First-principles data

A Cr(La) center in hexagonal La2O3 (charge -1, spin 2, about C1 symmetry, nucleus: La with 7 O at 2.34 to 2.96 Å, 3.98 Å from the atom with the most spin) was studied in DD-PBE0 on HSE06 geometries, where its ∫(ρ↑ − ρ↓) dV over the atom's Voronoi cell equals 0.003 electrons.